Calculated properties

According to r2SCAN, substitutional Y on the Ga site (Y_Ga) in zinc-blende GaP (remark: this charge state isn't settled) has a dNN(Y–P) at q = 0 of 2.60 angstrom and an Y dopant offset from the lattice site at q = 0 of 0.25 angstrom.